{"compound": "orthorhombic TiSnS4", "space_group": "Imma", "method": "MACE-MPA-0 (machine-learned potential)", "V/N [Å³ per atom]": 22}
{"compound": "CsRbW4O12", "space_group": "F-43m", "method": "DFT-PBEsol", "V/N [Å³ per atom]": 15}
{"compound": "cubic NbV3", "space_group": "Fm-3m", "method": "DFT-PBE", "V/N [Å³ per atom]": 15}
{"compound": "In3GaN4", "space_group": "Cm", "method": "DFT-PBEsol", "V/N [Å³ per atom]": 14}